Computed values

Sr6TeSe5 (C2/m) was studied in r2SCAN+rVV10, where its vibrational free energy at 50 K equals 21 meV per atom, its vibrational free energy at 100 K equals 15 meV per atom, its vibrational free energy at 200 K equals -11 meV per atom, its vibrational free energy at 298 K equals -48 meV per atom, its vibrational free energy at 600 K equals -207 meV per atom and its vibrational free energy at 1000 K equals -477 meV per atom.

Within r2SCAN meta-GGA, the nickel hafnium antimonide Ni2HfSb (P6_3/mmc, hexagonal) is found to have a vibrational free energy at 50 K of 27 meV per atom, a vibrational free energy at 100 K of 23 meV per atom, a vibrational free energy at 200 K of 2 meV per atom, a vibrational free energy at 298 K of -30 meV per atom, a vibrational free energy at 600 K of -171 meV per atom and a vibrational free energy at 1000 K of -418 meV per atom.